Simulation summary

1. one Cu atom on free-standing monolayer 1H-MoS2 with O in place of one S of the upper face, where it lands from below: r2SCAN+rVV10 (remark: this method missed its lab check) height relative to the layer mid-plane (negative below) -2.75 Å
2. Sn adatom on a free-standing 1T-PtSe2 monolayer containing a single top-layer Se vacancy, where it lands from above: r2SCAN+rVV10 (remark: this method missed its lab check) height relative to the layer mid-plane (negative below) 1.77 Å
3. K adatom on a free-standing 1T-PtS2 monolayer containing a single top-layer S vacancy, at the transition state for passing through: r2SCAN+rVV10 height relative to the layer mid-plane (negative below) -0.35 Å, Bader effective charge of K, positive for electron loss 0.74 e, m_Hirshfeld(K) 0.04 Bohr magnetons, total magnetic moment 1 Bohr magnetons, r_min(K–S) 2.76 Å, r_min(K–Pt) 2.78 Å
4. one Mo atom on free-standing monolayer 1H-MoSe2 with a vacancy of one Mo and three of its Se neighbours (cut from the upper face), at the transition state for passing through: r2SCAN+rVV10 (remark: a lower path may be missing) height relative to the layer mid-plane (negative below) -0.68 Å, Bader effective charge of Mo, positive for electron loss 0.70 e, m_Hirshfeld(Mo) 0.45 Bohr magnetons, total magnetic moment 0 Bohr magnetons, r_min(Mo–Se) 2.43 Å, shortest Mo-Mo distance 2.55 Å
5. single Ag atom on free-standing monolayer 1H-WSe2 with one Se of the top layer substituted by O, at the transition state for passing through: r2SCAN+rVV10 height relative to the layer mid-plane (negative below) -0.21 Å, Bader effective charge of Ag, positive for electron loss 0.18 e, m_Hirshfeld(Ag) 0.02 Bohr magnetons, total magnetic moment 1 Bohr magnetons, r_min(Ag–O) 2.24 Å, r_min(Ag–W) 2.53 Å
6. Ga adatom on a free-standing 1T-PtS2 monolayer containing a single top-layer S vacancy, where it lands from above: r2SCAN+rVV10 (remark: this method missed its lab check) height relative to the layer mid-plane (negative below) 2.17 Å
7. single Al atom on freestanding monolayer 1H-MoS2 with one Mo and three adjacent S atoms removed from the upper face, where it lands from below: r2SCAN+rVV10 (remark: this method missed its lab check) height relative to the layer mid-plane (negative below) -1.06 Å
8. Zn adatom on a free-standing h-BN monolayer with a 21.8° 5-7 grain boundary with B-B bonds, where it lands from above: r2SCAN+rVV10 (remark: this method missed its lab check) height relative to the layer mid-plane (negative below) 2.78 Å
9. Li adatom on a free-standing 1T-PtSe2 monolayer containing a single top-layer Se vacancy, at the transition state for passing through: r2SCAN+rVV10 height relative to the layer mid-plane (negative below) -0.53 Å, Bader effective charge of Li, positive for electron loss 0.84 e, m_Hirshfeld(Li) 0.01 Bohr magnetons, total magnetic moment 1 Bohr magnetons, r_min(Li–Pt) 2.31 Å, r_min(Li–Se) 2.35 Å
10. 1H-MoSe2 monolayer, free-standing, with one top-side Se point vacancy and one Ni atom, where it lands from below: r2SCAN+rVV10 (remark: this method missed its lab check) height relative to the layer mid-plane (negative below) -2.57 Å
11. single Cu atom on freestanding monolayer 1H-MoSe2 with one Mo and three adjacent Se atoms removed from the upper face, at the transition state for passing through: r2SCAN+rVV10 height relative to the layer mid-plane (negative below) -0.37 Å, Bader effective charge of Cu, positive for electron loss 0.29 e, m_Hirshfeld(Cu) 0.03 Bohr magnetons, total magnetic moment 1 Bohr magnetons, r_min(Cu–Se) 2.29 Å, r_min(Cu–Mo) 2.96 Å
12. free-standing monolayer h-BN with a Stone-Wales defect and one adsorbed Al atom, at the transition state for passing through: r2SCAN+rVV10 (remark: the atom heals the defect) height relative to the layer mid-plane (negative below) -2.36 Å, Bader effective charge of Al, positive for electron loss 0.67 e, m_Hirshfeld(Al) 0.25 Bohr magnetons, total magnetic moment 1 Bohr magnetons, r_min(Al–N) 2.04 Å, energy required to deform the sheet 0.49 eV
13. 1H-MoS2 monolayer, free-standing, with one top-side S point vacancy and one Pb atom, at the transition state for passing through: r2SCAN+rVV10 height relative to the layer mid-plane (negative below) -1.61 Å, Bader effective charge of Pb, positive for electron loss 0.57 e, m_Hirshfeld(Pb) 0.00 Bohr magnetons, total magnetic moment 0 Bohr magnetons, r_min(Pb–S) 2.31 Å, r_min(Pb–Mo) 2.55 Å
14. Pt adatom on a free-standing 1T-HfSe2 monolayer containing a single top-layer Se vacancy, where it lands from above: r2SCAN+rVV10 (remark: this method missed its lab check) height relative to the layer mid-plane (negative below) 1.48 Å
15. single Rh atom on a free-standing 1H-MoS2 sheet one layer thick, with one S vacancy on its upper face, stretched 6% biaxially, where it lands from above: r2SCAN+rVV10 (remark: this method missed its lab check) height relative to the layer mid-plane (negative below) 0.92 Å
16. one Ni atom on free-standing monolayer InSe with one Se vacancy in the upper face, where it lands from above: r2SCAN+rVV10 (remark: this method missed its lab check) height relative to the layer mid-plane (negative below) 2.50 Å
17. single Hf adatom on a free-standing h-BN monolayer containing a single N vacancy, at the transition state for passing through: r2SCAN+rVV10 (remark: the highest hop lies on one face, not in the crossing) height relative to the layer mid-plane (negative below) 1.21 Å, Bader effective charge of Hf, positive for electron loss 1.75 e, m_Hirshfeld(Hf) 0.17 Bohr magnetons, total magnetic moment 1 Bohr magnetons, r_min(Hf–N) 2.04 Å, r_min(Hf–B) 2.15 Å
18. Ag adatom on a free-standing h-BN monolayer with a 21.8° 5-7 grain boundary with N-N bonds, where it lands from below: r2SCAN+rVV10 (remark: this method missed its lab check) height relative to the layer mid-plane (negative below) -2.66 Å
19. single Li atom on free-standing monolayer 1H-WS2 with one S of the top layer substituted by O, where it lands from below: r2SCAN+rVV10 (remark: this method missed its lab check) height relative to the layer mid-plane (negative below) -3.06 Å
20. single Fe atom on unsupported 1H-phase WSe2 monolayer with one W atom removed, where it lands from above: r2SCAN+rVV10 (remark: this method missed its lab check) height relative to the layer mid-plane (negative below) 0.00 Å
21. one Pb atom on free-standing monolayer h-BN with a 21.8° tilt boundary of pentagons and heptagons, with B-B bonds, at the transition state for passing through: r2SCAN+rVV10 height relative to the layer mid-plane (negative below) 0.18 Å, Bader effective charge of Pb, positive for electron loss 0.30 e, m_Hirshfeld(Pb) 0.00 Bohr magnetons, total magnetic moment 0 Bohr magnetons, r_min(Pb–N) 2.09 Å, r_min(Pb–B) 2.10 Å
22. one H atom on a free-standing trigonal prismatic (1H) WS2 monolayer with one top-plane S atom removed, where it lands from above: r2SCAN+rVV10 height above the sheet's mid-plane 0.99 Å, Bader net charge Q_H -0.41 e, magnetic moment in the PAW sphere of H 0.00 μB, d_min(guest H–sheet W) 1.93 Å, maximal single-atom displacement in the host sheet 0.12 Å, total spin magnetic moment 1 Bohr magnetons
23. one Sn atom on free-standing monolayer 1H-WSe2 with one W vacancy, where it lands from above: r2SCAN+rVV10 (remark: this method missed its lab check) height relative to the layer mid-plane (negative below) 2.94 Å
24. one Cr atom on suspended single-layer 1H-WSe2 with a pair of neighbouring V_Se in the upper face, at the transition state for passing through: r2SCAN+rVV10 height relative to the layer mid-plane (negative below) -1.95 Å, Bader effective charge of Cr, positive for electron loss 0.88 e, m_Hirshfeld(Cr) 2.62 Bohr magnetons, total magnetic moment 2 Bohr magnetons, r_min(Cr–Se) 2.25 Å, r_min(Cr–W) 2.32 Å
25. 1H-TaS2 monolayer, free-standing, with one top-side S point vacancy and one V atom, where it lands from below: rev-vdW-DF2 (remark: the same calculation in r2SCAN+rVV10 missed its lab check) height relative to the layer mid-plane (negative below) -2.05 Å
26. one sulfur atom on free-standing single-layer hexagonal BN containing a single nitrogen vacancy, the relaxed defect's two sides differ, and one is called the upper, where it lands from above: r2SCAN+rVV10 height above the sheet's mid-plane 1.33 Å, Bader net charge Q_S -1.39 e, magnetic moment in the PAW sphere of S 0.05 μB, d_min(guest S–sheet B) 1.90 Å, maximal single-atom displacement in the host sheet 0.81 Å, total spin magnetic moment 1 Bohr magnetons
27. 1H-WS2 monolayer, free-standing, with one top-side S point vacancy and one Au atom, where it lands from above: r2SCAN+rVV10 (remark: this method missed its lab check) height relative to the layer mid-plane (negative below) 1.95 Å
28. single Nb atom on freestanding monolayer 1H-MoS2 with one Mo and three adjacent S atoms removed from the upper face, where it lands from below: r2SCAN+rVV10 (remark: this method missed its lab check) height relative to the layer mid-plane (negative below) -1.47 Å
29. one Sb atom on free-standing monolayer 1H-MoSe2 with a vacancy of one Mo and three of its Se neighbours (cut from the upper face), where it lands from above: r2SCAN+rVV10 (remark: this method missed its lab check) height relative to the layer mid-plane (negative below) 1.72 Å
30. 1H-WS2 monolayer, free-standing, with one top-side S point vacancy and one Ga atom, where it lands from below: r2SCAN+rVV10 (remark: this method missed its lab check) height relative to the layer mid-plane (negative below) -3.45 Å
31. one Au atom on free-standing monolayer 1H-MoTe2 with one Te vacancy in the upper face, where it lands from above: r2SCAN+rVV10 (remark: this method missed its lab check) height relative to the layer mid-plane (negative below) 1.68 Å
32. 1H-MoTe2 monolayer, free-standing, with one top-side Te point vacancy and one Mg atom, at the transition state for passing through: r2SCAN+rVV10 height relative to the layer mid-plane (negative below) -1.72 Å, Bader effective charge of Mg, positive for electron loss 1.57 e, m_Hirshfeld(Mg) 0.03 Bohr magnetons, total magnetic moment 0 Bohr magnetons, r_min(Mg–Te) 2.48 Å, r_min(Mg–Mo) 2.67 Å